First-principles data

crystal & case & method & remark & initial-state oxygen 1s core-electron binding energy minus its mean value in the film without defects [eV] & O 1s binding energy shift without final-state effects, relative to the same atom in the absence of the defect [eV] \\
\hline
InGaZnO$_4$ (amorphous, low density, 5.24 g/cm³) & O atom (bonded to 1 In, 1 Ga and 1 Zn; 3.01 Å from the defect) at interstitial H (charge -1; as H on metal; nearest metals In at 1.8 Å, In at 2.8 Å, Ga at 3.0 Å, Zn at 3.2 Å and In at 3.3 Å) & DFT (r2SCAN) & not checked against measurements; a learned potential made the glass; usually not the lowest form at this charge; includes a lasting rearrangement of the glass; without the cell's charged background, about 0.2 eV higher per unit of positive charge; with the core hole its sign may differ & -0.27 & 0.02 \\